r2SCAN+U run on β-Ni2P2O7 finished: magnetization M = 0.00 μ_B/atom
r²SCAN run on ScNbB3 [Cmcm] finished: magnetization M = 0.00 μ_B/atom
r²SCAN run on Zr2Ni2GaSb [I-42d] finished: magnetization M = 0.00 μ_B/atom
r2SCANh run on CuGa5O8 [F-43m] finished: magnetization M = 0.00 μ_B/atom
r2SCAN+rVV10 run on Ca2Hf7O16 [R-3] finished: magnetization M = 0.00 μ_B/atom
r²SCAN run on MgHfRh2 [P4/mmm] finished: magnetization M = 0.00 μ_B/atom
GGA-PBEsol run on Pt3Ge [I4/mcm] finished: magnetization M = 0.00 μ_B/atom
GGA-PBEsol run on Ta4ZnB [P4/mcc] finished: magnetization M = 0.00 μ_B/atom